Simulation summary

Calculations on Na₃FrI₄ in Cmmm with PET-MAD-S 1.6 (machine-learned potential) yield a volume of 41 Å³ per atom.